Simulation summary

## copper indium ditelluride [Pmn2₁]
SCAN results
ΔE relative to I-42d: 49.66 meV/atom